Calculated properties

HSE06+D3(BJ) gives V_Se+H near the a-Al2O3/1L-WSe2 interface (z = 1.6 Å into the WSe2 monolayer, with z = 0 at interface 1) (remark: one site in one model; includes a wider rearrangement of the stack; not checked against measurements) a binding energy (positive if bound) relative to interstitial H 0.4 Å into the amorphous Al2O3 (Fermi level at the CBM of monolayer WSe2) of 0.48 eV.